[r²SCAN] Mg₄Ti₇VO₁₆ [R3̄m], wavelength: 633, thickness: 10: least plasma energy over polarisations = 0.13 eV, ratio of the second-greatest to the greatest of the three principal plasma energies = 0.23, width of the clear window above the lowest plasmon = 0.21 eV, reflectance at 633 nm = 37 %, plasmonic quality −ε1/ε2 at 633 nm = 0.35, lightness L* = 41
[r²SCAN] In₃SnO₆ [Ia3̄]: least plasma energy over polarisations = 3.10 eV, ratio of the second-greatest to the greatest of the three principal plasma energies = 1, share of sunlight that a flat surface absorbs = 58 %, transmittance of daylight through a film 10 nm thick = 96 %, plasmonic quality −ε1/ε2 at 633 nm = 0.00, reflectance at 633 nm = 2 %
[r²SCAN] Ni2RhIr2 [C2/m], wavelength: 633, thickness: 10: least plasma energy over polarisations = 3.63 eV, ratio of the second-greatest to the greatest of the three principal plasma energies = 0.94, reflectance at 633 nm = 77 %, plasmonic quality −ε1/ε2 at 633 nm = 0.76, lightness L* = 90, redness a* = -1
[PBEsol] cubic thulium dihydride, wavelength: 555, thickness: 200: least plasma energy over polarisations = 4.98 eV, ratio of the second-greatest to the greatest of the three principal plasma energies = 1, width of the clear window above the lowest plasmon = 0.50 eV, reflectance at 555 nm = 24 %, plasmonic quality −ε1/ε2 at 555 nm = 0.00, lightness L* = 54
[r2SCAN+rVV10] Na₅Sn₂Bi [P4/mmm]: least plasma energy over polarisations = 4.00 eV, ratio of the second-greatest to the greatest of the three principal plasma energies = 1, share of sunlight that a flat surface absorbs = 38 %, transmittance of daylight through a film 10 nm thick = 47 %, plasmonic quality −ε1/ε2 at 1550 nm = 1.84, reflectance at 1550 nm = 74 %
[r²SCAN] Cu₁₂MgAl₃S₁₆ [I4̄3m]: least plasma energy over polarisations = 2.77 eV, ratio of the second-greatest to the greatest of the three principal plasma energies = 1, share of sunlight that a flat surface absorbs = 48 %, transmittance of daylight through a film 200 nm thick = 8 %, plasmonic quality −ε1/ε2 at 555 nm = 0.00, reflectance at 555 nm = 5 %
[r2SCAN+rVV10] In₂SnSe₃ [P3̄m1]: least plasma energy over polarisations = 3.78 eV, ratio of the second-greatest to the greatest of the three principal plasma energies = 0.98, share of sunlight that a flat surface absorbs = 47 %, transmittance of daylight through a film 10 nm thick = 30 %, plasmonic quality −ε1/ε2 at 633 nm = 0.00, reflectance at 633 nm = 34 %
[r2SCAN+rVV10] LiMg4Pd4GeSb3 [R3m]: least plasma energy over polarisations = 4.53 eV, ratio of the second-greatest to the greatest of the three principal plasma energies = 1, share of sunlight that a flat surface absorbs = 36 %, transmittance of daylight through a film 10 nm thick = 84 %, plasmonic quality −ε1/ε2 at 633 nm = 1.60, reflectance at 633 nm = 61 %
[r2SCAN+rVV10] Sr₃YO₄ [P2/c]: least plasma energy over polarisations = 3.60 eV, ratio of the second-greatest to the greatest of the three principal plasma energies = 0.92, share of sunlight that a flat surface absorbs = 41 %, transmittance of daylight through a film 10 nm thick = 97 %, plasmonic quality −ε1/ε2 at 633 nm = 2.34, reflectance at 633 nm = 67 %
[r2SCAN+rVV10] PbLuMn₂Te₈ [Amm2]: least plasma energy over polarisations = 0.13 eV, ratio of the second-greatest to the greatest of the three principal plasma energies = 0.99, share of sunlight that a flat surface absorbs = 48 %, transmittance of daylight through a film 10 nm thick = 57 %, plasmonic quality −ε1/ε2 at 633 nm = 0.00, reflectance at 633 nm = 22 %
[r²SCAN] Ba₃GaBi₃PF₂ [Pma2]: least plasma energy over polarisations = 0.34 eV, ratio of the second-greatest to the greatest of the three principal plasma energies = 0.92, share of sunlight that a flat surface absorbs = 51 %, transmittance of daylight through a film 200 nm thick = 3 %, plasmonic quality −ε1/ε2 at 555 nm = 0.00, reflectance at 555 nm = 24 %
[r²SCAN] layered LiTiO₂: least plasma energy over polarisations = 0.08 eV, ratio of the second-greatest to the greatest of the three principal plasma energies = 1, share of sunlight that a flat surface absorbs = 62 %, transmittance of daylight through a film 10 nm thick = 97 %, plasmonic quality −ε1/ε2 at 633 nm = 0.00, reflectance at 633 nm = 35 %
[r²SCAN] LiCu₂Si [Fm3̄m]: least plasma energy over polarisations = 7.76 eV, ratio of the second-greatest to the greatest of the three principal plasma energies = 1, share of sunlight that a flat surface absorbs = 30 %, transmittance of daylight through a film 10 nm thick = 72 %, plasmonic quality −ε1/ε2 at 633 nm = 1.72, reflectance at 633 nm = 65 %
[r²SCAN] NaCa₃Nb₄O₁₂ [Pm]: least plasma energy over polarisations = 3.71 eV, ratio of the second-greatest to the greatest of the three principal plasma energies = 0.98, share of sunlight that a flat surface absorbs = 53 %, transmittance of daylight through a film 10 nm thick = 96 %, plasmonic quality −ε1/ε2 at 633 nm = 0.00, reflectance at 633 nm = 19 %
[r2SCAN+rVV10] FeHf4S8 [F-43m], wavelength: 555, thickness: 200: least plasma energy over polarisations = 1.59 eV, ratio of the second-greatest to the greatest of the three principal plasma energies = 1, reflectance at 555 nm = 24 %, plasmonic quality −ε1/ε2 at 555 nm = 0.00, lightness L* = 57, redness a* = 2
[r²SCAN] Sc₁₉Zr₈N₂₆ [Fm3̄m]: least plasma energy over polarisations = 4.37 eV, ratio of the second-greatest to the greatest of the three principal plasma energies = 1, share of sunlight that a flat surface absorbs = 46 %, transmittance of daylight through a film 200 nm thick = 6 %, plasmonic quality −ε1/ε2 at 555 nm = 0.00, reflectance at 555 nm = 10 %
[PBEsol] Tb₃PS₂ [Immm], wavelength: 555, thickness: 200: least plasma energy over polarisations = 5.32 eV, ratio of the second-greatest to the greatest of the three principal plasma energies = 0.93, width of the clear window above the lowest plasmon = 0.00 eV, reflectance at 555 nm = 12 %, plasmonic quality −ε1/ε2 at 555 nm = 0.00, lightness L* = 45
[r²SCAN] Ti2O2N [C2/c]: least plasma energy over polarisations = 2.53 eV, ratio of the second-greatest to the greatest of the three principal plasma energies = 0.72, share of sunlight that a flat surface absorbs = 65 %, transmittance of daylight through a film 200 nm thick = 1 %, plasmonic quality −ε1/ε2 at 555 nm = 0.00, reflectance at 555 nm = 23 %
[r²SCAN] Ba₃LaSn₄O₁₂ [Im3̄m]: least plasma energy over polarisations = 3.01 eV, ratio of the second-greatest to the greatest of the three principal plasma energies = 1, share of sunlight that a flat surface absorbs = 67 %, transmittance of daylight through a film 10 nm thick = 98 %, plasmonic quality −ε1/ε2 at 633 nm = 0.00, reflectance at 633 nm = 2 %
[r²SCAN] Hf4CN3 [Cmmm]: least plasma energy over polarisations = 6.53 eV, ratio of the second-greatest to the greatest of the three principal plasma energies = 0.94, share of sunlight that a flat surface absorbs = 19 %, transmittance of daylight through a film 10 nm thick = 70 %, plasmonic quality −ε1/ε2 at 532 nm = 2.87, reflectance at 532 nm = 79 %
[r²SCAN] Sm₆Bi₂O₇ [P4̄m2]: least plasma energy over polarisations = 0.01 eV, ratio of the second-greatest to the greatest of the three principal plasma energies = 1, share of sunlight that a flat surface absorbs = 55 %, transmittance of daylight through a film 10 nm thick = 94 %, plasmonic quality −ε1/ε2 at 633 nm = 0.00, reflectance at 633 nm = 37 %
[r²SCAN] MgAu₃ [Pm3̄m], wavelength: 633, thickness: 10: least plasma energy over polarisations = 8.36 eV, ratio of the second-greatest to the greatest of the three principal plasma energies = 1, reflectance at 633 nm = 74 %, plasmonic quality −ε1/ε2 at 633 nm = 1.45, lightness L* = 84, redness a* = 6
[r²SCAN] Cs2NaCu5Se6 [P-4m2]: least plasma energy over polarisations = 1.89 eV, ratio of the second-greatest to the greatest of the three principal plasma energies = 1, share of sunlight that a flat surface absorbs = 64 %, transmittance of daylight through a film 200 nm thick = 12 %, plasmonic quality −ε1/ε2 at 555 nm = 0.00, reflectance at 555 nm = 5 %
[r²SCAN] Ca7LaPt2 [C2/m], wavelength: 633, thickness: 10: least plasma energy over polarisations = 1.79 eV, ratio of the second-greatest to the greatest of the three principal plasma energies = 0.79, reflectance at 633 nm = 71 %, plasmonic quality −ε1/ε2 at 633 nm = 1.41, lightness L* = 85, redness a* = 0.00
[r2SCAN+rVV10] Sr₂LaO₃ [C2/m]: least plasma energy over polarisations = 1.45 eV, ratio of the second-greatest to the greatest of the three principal plasma energies = 0.63, share of sunlight that a flat surface absorbs = 57 %, transmittance of daylight through a film 10 nm thick = 91 %, plasmonic quality −ε1/ε2 at 633 nm = 1.15, reflectance at 633 nm = 53 %
[r²SCAN] Ba₃Bi₄O₁₂ [Im3̄m]: least plasma energy over polarisations = 3.12 eV, ratio of the second-greatest to the greatest of the three principal plasma energies = 1, share of sunlight that a flat surface absorbs = 61 %, transmittance of daylight through a film 10 nm thick = 84 %, plasmonic quality −ε1/ε2 at 633 nm = 0.00, reflectance at 633 nm = 7 %
[r²SCAN] In₂AlS₄ [Fd3̄m]: least plasma energy over polarisations = 3.69 eV, ratio of the second-greatest to the greatest of the three principal plasma energies = 1, share of sunlight that a flat surface absorbs = 63 %, transmittance of daylight through a film 10 nm thick = 93 %, plasmonic quality −ε1/ε2 at 633 nm = 0.00, reflectance at 633 nm = 6 %
[r²SCAN] Cu₅HgSn₂Te₄Se₄ [P4̄2m], wavelength: 633, thickness: 10: least plasma energy over polarisations = 1.42 eV, ratio of the second-greatest to the greatest of the three principal plasma energies = 1, reflectance at 633 nm = 27 %, plasmonic quality −ε1/ε2 at 633 nm = 0.00, lightness L* = 62, redness a* = -5
[r2SCAN+rVV10] Tm3S4 [C2/m]: least plasma energy over polarisations = 3.07 eV, ratio of the second-greatest to the greatest of the three principal plasma energies = 0.78, share of sunlight that a flat surface absorbs = 65 %, transmittance of daylight through a film 10 nm thick = 91 %, plasmonic quality −ε1/ε2 at 1064 nm = 1.03, reflectance at 1064 nm = 63 %
[r²SCAN] Ho5CuBi3 [P63/mcm], wavelength: 633, thickness: 10: least plasma energy over polarisations = 1.73 eV, ratio of the second-greatest to the greatest of the three principal plasma energies = 0.57, reflectance at 633 nm = 42 %, plasmonic quality −ε1/ε2 at 633 nm = 0.00, lightness L* = 72, redness a* = -1
[r²SCAN] SrLaNiO₄ [I4mm], wavelength: 555, thickness: 200: least plasma energy over polarisations = 0.04 eV, ratio of the second-greatest to the greatest of the three principal plasma energies = 0.14, reflectance at 555 nm = 20 %, plasmonic quality −ε1/ε2 at 555 nm = 0.00, lightness L* = 51, redness a* = 2
[r2SCAN+rVV10] Mg2Zr3N5 [I4/mmm]: least plasma energy over polarisations = 3.06 eV, ratio of the second-greatest to the greatest of the three principal plasma energies = 1, share of sunlight that a flat surface absorbs = 57 %, transmittance of daylight through a film 10 nm thick = 88 %, plasmonic quality −ε1/ε2 at 1064 nm = 5.07, reflectance at 1064 nm = 69 %